Computed values

Crystal; Symmetry; Case; Functional; Remark; Formation energy [eV atom⁻¹]; observed
Mo2SSe3; P-6m2; -; PBE+D3(BJ); -; -0.75; -
Sc2GaBN4; Imm2; -; PET-OMat-S (machine-learned potential); -; -0.60; -
Cd2SnSiN4; Pc; -; SevenNet-0 (machine-learned potential); -; -0.15; -
cubic perovskite AgMgF3; -; -; DFT-r2SCAN; doubtful: it includes the strain energy of another functional's geometry; -2.79; -
wurtzite InSb; -; -; revTPSS; doubtful: it includes the strain energy of another functional's geometry; -0.02; InSb (cubic, F-43m): formation enthalpy = -30.5 kJ/mol, or -0.158 eV/atom (298 K)
ScGa2AlS6; R3; -; DFT (LDA); -; -1.13; -
anatase-type SnO2; -; -; DFT-r2SCAN; -; -1.87; SnO2 (tetragonal, P42/mnm): formation enthalpy = -580.7 kJ/mol (298 K)
Ni2GeSi; P21/m; -; DFT-PBE; -; -0.40; -
ZrSnO4; C2; -; SevenNet-0 (machine-learned potential); -; -2.21; -
Sn3GeO8; Pmm2; -; MACE-MPA-0 (machine-learned potential); -; -1.78; -
NbZr2GeO8; P-4m2; -; DFT-PBE; doubtful: it includes the strain energy of another functional's geometry; -2.56; -
Li2NbBiO6; R3; -; DFT (LDA); doubtful: it includes the strain energy of another functional's geometry; -2.11; -
YLuCl6; P-6; -; DFT-PBEsol; -; -2.29; -
Al2SeS; P-3m1; -; MACE-MPA-0 (machine-learned potential); doubtful: it includes the strain energy of another functional's geometry; -0.75; -
La5Ni6Al9; R-3m; -; DFT-PBE; -; -0.27; -
AsSbSeTe2; -; nanosheet; MACE-MPA-0+D3(BJ) (machine-learned potential); -; -0.02; -